Computed values

At the DFT-r2SCAN level, KNb4O6 (P4/mmm) shows a ΔEf of -2.48 eV per atom.